First-principles data

Formula  Symmetry  Functional  States at the Fermi level [per eV per atom]
Ru₂Sr₂Ge₂C  #12  r2SCAN  0.31